Calculated properties

PdPtZr10 [C2/m, No. 12] by DFT-r2SCAN → average of the 14 shortest interatomic distances from the Zr site 3.243 Å